DFT results

compound & symmetry & case & functional & result \\
\hline
Rb2NbBr6 & Fm-3m, no. 225 & - & AM05 & bulk modulus 10 GPa \\
Ir3Fe3Cu2 & Cmmm, no. 65 & -1.2% biaxial strain in the (001) plane & DFT (r2SCAN) & net magnetization 1.38 Bohr magnetons per atom \\
K4Na2SbBi & P-6m2 & - & GW (G0W0@HSE06) & theoretical direct gap Eg,dir 0.908 eV \\
SrCa3Au4 & P3m1, no. 156 & - & DFT (PBEsol) & electronic DOS in a window of about ±0.2 eV centered on the Fermi energy 0.545 states/eV per atom; G_Hill 8.48 GPa; E_Hill 23.17 GPa; elastic constant C11 74.21 GPa; elastic constant C12 58.60 GPa; elastic constant C13 19.61 GPa \\